[an optimally tuned hybrid (PBE-based, with a spin-orbit correction)] defect chalcopyrite zinc gallium selenide (I-4): theoretical excess of the least direct gap over the band gap, by the optimally tuned hybrid = 0.00 eV
[an optimally tuned hybrid (PBE-based, with a spin-orbit correction)] K4TlAgS4 (I222): theoretical excess of the least direct gap over the band gap, by the optimally tuned hybrid = 0.00 eV